Calculated properties

When a neutral gold antisite on the silver site in Au3Ag3Al2 (P-62m) (24-atom host supercell, chemical potentials taken from the elemental phases) is calculated with r2SCAN+D4, the formation enthalpy is 0.0 eV.
When LuScTa2O8 (P2) is calculated with MACE-MPA-0+D3(BJ) (machine-learned potential), the polycrystalline shear wave velocity is 2.770 km s⁻¹ and the elastic Debye temperature θ_D is 402.4 K.
When CsKNa2Te2 (P-3m1) is calculated with MACE-MPA-0 (machine-learned potential), the G_H is 9.55 GPa, the VRH Young's modulus is 23.22 GPa, the elastic stiffness coefficient c11 is 31.83 GPa, the elastic stiffness coefficient c12 is 9.50 GPa, the elastic stiffness coefficient c13 is 6.76 GPa and the elastic stiffness coefficient c33 is 18.34 GPa.
When LaPdCuSn2 (010) (P21/m) (slab thickness = 6.7 Å) is calculated with r²SCAN, the density of electronic states g(E) within roughly 0.2 eV on either side of the Fermi level is 0.711 states/eV per atom.
When a neutral vacant gold site in Ta2Co3Au2 (R-3m) (28-atom host supercell, chemical potentials taken from the elemental phases) is calculated with r²SCAN (remark: doubtful: the cells may be in different spin or electronic states, so their differences needn't come from the stated change), the formation enthalpy is 0.5 eV.
We ran HSE06 on MoNiB2 (010) (P21/m) (slab thickness = 12.1 Å) (remark: doubtful: it includes the strain energy of another functional's geometry) and found that its surface formation energy is 3.4 J m-2.
We ran PBEsol on Li2Ga2Se3S (C2) and found that its strong optical absorption onset E_onset at 10 μm⁻¹ is 2.986 eV, its optical reflectance for 589 nm light is 22.59 %, its refractive index at a wavelength of 589 nm is 2.812, its optical constant k at λ = 589 nm is 0.001, its refractive index at a wavelength of 193 nm is 2.125 and its optical constant k at λ = 193 nm is 1.923.
When RbRuF6 (R-3m) is calculated with r²SCAN, the maximum atom-resolved spin moment is 1.839 μ_B.